According to DFT (r2SCAN), an O atom (bonded to 1 Ga and 2 Zn; 3.97 Å from the defect) at interstitial H (charge +1; as a hydroxyl; nearest metals Ga at 2.4 Å, Zn at 2.6 Å, Ga at 3.2 Å, In at 3.2 Å and Ga at 3.4 Å) in amorphous InGaZnO4 of low density (4.75 g/cm³) (remark: such values missed their lab check; a learned potential made the glass; includes a lasting rearrangement of the glass) has a ¹⁷O quadrupolar coupling constant C_Q of 4.64 MHz and an asymmetry parameter of the nuclear quadrupole interaction of 0.33.